DFT results

crystal; space group; system; method; remark; result
hydroxylated monoclinic HfO2(-111) slab carrying 2.3 bridging and 2.3 terminal OH groups per square nanometer; -; "band of the Hf-O stretch of OH bonded to two Hf (mixed with the skeletal bend at Hf bonded to three Cl and three O; one mode per cell) at the reacting site before the step O-H* + O-HfCl3* → (O)2HfCl2* + HCl (earlier: HfCl4 binds at O-H and loses Cl as HCl), 1.3 nm² cell"; rev-vdW-DF2; "not checked against measurements; less sure, as it couples to atoms that were held"; IR band intensity per simulation cell (electric field along the surface normal) 6.0 km/mol
interstitial Ru in amorphous Al2SiO5; -; charge +2, Fermi level at mid-gap, mean over cells' lowest sites; r2SCAN; "not checked against measurements; a learned potential made the glass"; "formation energy in the Ru-rich limit (bulk Ru reference) 4.30 eV; E_sol (ref. free Ru atom) -1.97 eV"
SiO2 on Si(111); -; Si dangling bond (backed by three Si, a centre of the Pb family) near the interface, 0.9 Å into the Si from interface 2; TASK; "one site in one model; shallow levels aren't counted"; "energetically favored charge state with E_F at the VBM of silicon 0.00 e; stable defect charge at the n-type limit of the Si gap (E_F = E_CBM) -1 e"
amorphous In-Ga-Zn-O (In:Ga:Zn = 4:1:1); -; "O atom (bonded to 4 In; 2.86 Å from the defect) at an O vacancy (charge +2; the missing O was bonded to 3 In and 1 Zn; nearest metals Zn at 2.1 Å, In at 2.4 Å, In at 2.7 Å, In at 2.8 Å and Ga at 3.2 Å)"; LAK on r2SCAN geometries; "such values missed their lab check; a learned potential made the glass; includes a lasting rearrangement of the glass"; C_Q(¹⁷O) -1.04 MHz
CH3CH(CH3)NCCHN(ads) → CH3C(CH3)NCCHN(ads) + H(ads) on CoSi(100) with mixed Co/Si termination; -; -; harmonic transition-state theory on rev-vdW-DF2; this method missed its lab check on barriers; "log10 of the forward rate constant in s⁻¹ at 200 °C 3.2; log10 of the forward rate constant in s⁻¹ at 300 °C 4.9; log10 of the forward rate constant in s⁻¹ at 400 °C 6.0; common logarithm of the rate constant of the back reaction in s⁻¹ per site, at 300 °C and unit coverages 8.7"
CH2(ads) on Ru(0001) with an initial EtCp coverage of 1.9 per nm²; -; 1.59 nm² cell; rev-vdW-DF2; -; "minimum adsorbate–surface C–Ru distance 2.06 Å; minimum adsorbate–surface H–Ru distance 1.81 Å; maximum C-H bond length within the adsorbate 1.22 Å"
gas-phase dissociation InCl2(dmp)⁺ → InCl2⁺ + dmp; -; dmp: 3-dimethylaminopropyl; ωB97M-V//ωB97X-D3(BJ); not checked against measurements; energy of dissociation at 0 K 3.30 eV
a-SiO2 (normal density, bond-switching model); -; reaction Si-O + HF → Si-F + H-O of one molecule with one Si-O bond, at one 1.64 Å bond picked for a low product, with the attacked Si bonded to 4 O, and the leaving O to 2 Si at an angle of 143° to the bond; rev-vdW-DF2 on r2SCAN+rVV10 geometries; "the same calculation in r2SCAN+rVV10 missed its lab check on reaction energies; the glass is a bond-switching model"; energy of the product minus that of the free molecule plus the empty glass -1.01 eV
isolated neutral P–Y diatomic system; -; lowest electronic state found, relative to the separate atoms; scalar-relativistic CCSD(T); not checked against measurements; "interaction potential at an internuclear distance of 0.6 Å 652.3 eV; interaction potential at an internuclear distance of 0.7 Å 403.1 eV; interaction potential at an internuclear distance of 0.8 Å 266.0 eV; interaction potential at an internuclear distance of 0.9 Å 177.6 eV; interaction potential at an internuclear distance of 1 Å 117.8 eV; interaction potential at an internuclear distance of 1.1 Å 77.36 eV"
initially unmodified, bare monoclinic ZrO2(-111) in which 0.8 O per square nanometre have each given way to 2 Cl; -; reaction O(surface) + 2 HCl(g) → 2 Cl(surface) + H2O(g), 1.33 nm² cell; RPBE//r2SCAN+rVV10; not checked against measurements; cumulative average reaction energy up to this coverage, starting from zero -1.37 eV
Ag on W's site in free-standing monolayer 2H-WSe2; -; -; rev-vdW-DF2; such values missed their lab check; "trap level E_t − E_v (1+/0) 0.17 eV; trap depth E_c − E_t (1+/0) 1.43 eV; (+1/0) charge transition level relative to the vacuum level -5.14 eV; trap level E_t − E_v (0/1−) 1.01 eV; trap depth E_c − E_t (0/1−) 0.59 eV; (0/-1) charge transition level relative to the vacuum level -4.30 eV"
amorphous In-Ga-Zn-O (In:Ga:Zn = 2:1:2); -; "In atom (bonded to 5 O; to 6 O without the defect; 2.54 Å from the defect) at an O vacancy (charge +2; the missing O was bonded to 3 In; nearest metals In at 2.5 Å, In at 2.5 Å, In at 2.5 Å, In at 3.3 Å and Zn at 3.4 Å)"; LAK on r2SCAN geometries; "such values missed their lab check, which had only other elements; a learned potential made the glass; includes a lasting rearrangement of the glass; the sign means little, as η is near 1"; ¹¹⁵In NMR quadrupolar coupling parameter C_Q -294 MHz
clean tungsten (110) versus OH-terminated amorphous SiO2 (4.1 OH/nm²); -; "initial uptake of HfCl4 after the inhibitor 2,2,6,6-tetramethyl-3,5-heptanedione (enol) (100 Pa; a layer with a one-molecule gap in each cell wherever it stays), precursor at 10 Pa"; transition-state theory on r2SCAN+rVV10 (no better than guessing on published processes); "this method missed its lab check on sticking probabilities; first steps on ideal surfaces, not a film's selectivity; one patch of a glass that a learned potential made; the slab has a lower form; this approach missed its lab check on selectivity; uptake on SiO2 may be too low; uptake on W(110) may be too high"; "orders of magnitude by which uptake on W(110) is faster than on SiO2 at 150 °C 0.0; orders of magnitude by which uptake on W(110) is faster than on SiO2 at 250 °C 0.0; orders of magnitude by which uptake on W(110) is faster than on SiO2 at 350 °C 0.0"
CH3NH2(ads) on Rh(111); -; -; detailed balance with unit sticking on optB88-vdW//rev-vdW-DF2; the same calculation in rev-vdW-DF2 missed its lab check on binding energies; "log10 k_des(200 °C) in s⁻¹ 3.0; log10 k_des(300 °C) in s⁻¹ 5.3; log10 k_des(400 °C) in s⁻¹ 6.9"
surface reaction Si2Cl6* → SiCl2SiCl3* + Cl* on the Si-terminated IrSi(011) surface (axes b < a < c); -; -; rev-vdW-DF2; -; "Si-Cl bond length in the transition state (breaking bond) 2.25 Å; magnitude of the imaginary vibrational wavenumber at the saddle point, slab kept rigid 92 1/cm; total net Bader charge of the adsorbed species in the TS geometry -0.31 e; ZPVE correction to the forward barrier height -0.03 eV"
the gas-phase ion-pair formation e⁻ + VO(OMe) → V(OMe)⁺ + O⁻ + e⁻; -; -; r2SCAN-D4//ωB97X-D3(BJ); not checked against measurements; thermochemical reaction threshold ΔE(0 K) 11.44 eV
SiF4/fluorinated rutile-TiO2(110) (F_t 5.2 nm⁻², F_br 5.2 nm⁻²); -; coverage 0.87 per nm², intact; rev-vdW-DF2//r2SCAN+rVV10; "not checked against measurements; depends on the slab's thickness; the surface is metastable, as it has a lower form"; E_ads (negative for stable adsorption) -0.19 eV
gas-phase reaction Mo(CO)5 + SiF(OH)(OSiH3)2 → MoH(OSiF(OSiH3)2)(CO)5; -; "second reactant: a molecular model of a silanol beside a fluoride; surface modeled: silica"; ωB97M-V//ωB97X-D3(BJ); -; "Eckart tunneling correction factor for the highest transition state at 100 °C 2.8; Eckart tunneling correction factor for the highest transition state at 200 °C 1.9; Eckart tunneling correction factor for the highest transition state at 300 °C 1.5; Eckart tunneling correction factor for the highest transition state at 400 °C 1.3"
TaC; Fm-3m; randomly distributed Ta vacancies, 5.8 per 100 lattice sites, or 12% of the Ta sites, atoms at rest, averaged over directions; LDA + Kubo-Greenwood on PBEsol geometries; "not checked against measurements; some light atoms bonded to each other"; "ρ_0 75.2 micro-ohm cm; residual electrical resistivity normalized by defect concentration 13 μΩ cm per % of sites"
bare W(110); -; "reaction MoF6 → MoF5* + F* at a full inhibitor layer of pyridine (bound by pyridine → C5H4N* + ½ H2; 4.7 per nm²), 1.48 nm² cell"; rev-vdW-DF2//r2SCAN+rVV10; "not checked against measurements; from a constrained structure, not a true saddle; other bonds change too; the inhibitors move aside, over an unknown barrier; the top may be a constrained point on the way into the layer"; "TS energy relative to separated reactants -0.22 eV; inhibitor-induced shift in transition-state energy (inhibited minus uninhibited surface, each at its best site) 2.39 eV"
the gas-phase reaction HfCl4 + HOSiH2OSiH2OH → Hf(OSiH2OSiH2OH)Cl3 + HCl; -; "second reactant: a molecular model of a pair of neighbouring silanols; surface modeled: silica"; ωB97X-D3(BJ); -; H-O Mayer bond order (longer reacting bond in the second reactant) 0.93
isolated neutral Sr–Rh diatomic system; -; lowest electronic state found, relative to the separate atoms; scalar-relativistic MP2; not checked against measurements; "interaction potential at an internuclear distance of 1 Å 186.1 eV; interaction potential at an internuclear distance of 1.1 Å 112.9 eV; interaction potential at an internuclear distance of 1.2 Å 68.53 eV; interaction potential at an internuclear distance of 1.3 Å 41.01 eV; interaction potential at an internuclear distance of 1.4 Å 23.65 eV"
Ir; Fm-3m; Au on Ir's site at the coherent twin boundary on (111); RPBE on r2SCAN geometries; not checked against measurements; ΔE_seg (site adjacent to the fault plane, nearest position, negative = segregation favored) -0.103 eV
a shorted capacitor of polar (Pca21) ZrO2 (001) between Si-ended CoSi2(001) electrodes; -; 8 cation planes thick, fluorite-type CoSi2 strained to fit the film, abrupt single-domain model, polarization counted from cubic fluorite; LDA on r2SCAN+rVV10 geometries; "the same calculation in r2SCAN+rVV10 missed its lab check; includes any change in the interface's bonding"; n-type SBH difference between polarization states (away from minus toward the electrode) 0.01 eV